| Crystal | Symmetry | Theory | Remark | Result |
|---|---|---|---|---|
| tetragonal Ti$_{2}$Pt$_{2}$SiGe | P$\bar{4}$m2, #115 | DFT-PBEsol | - | computed band-gap energy 0.87 eV |
| hexagonal K$_{2}$CdZnAs$_{2}$ | P$\bar{6}$m2, #187 | WC | doubtful: the cell is unstable against strain in DFT | arithmetic mean of the Voigt and Reuss shear moduli 15.76 GPa; Young's modulus (Voigt–Reuss–Hill average) 40.41 GPa; C$_{11}$ 73.63 GPa; C$_{12}$ 46.21 GPa; C$_{13}$ 11.04 GPa; C$_{33}$ 33.57 GPa |